Computed values

With HSE06, we obtain for the (110) surface of RbKNaSb (space group F-43m) (8.6 Å film) a surface energy per unit area of 0.3 J/m2.
With MACE-MPA-0 (machine-learned potential), we obtain for the (110) surface of Al3PAsSb (space group C222_1) (11.0 Å thick film) a surface energy per unit area of 1.0 J/m2.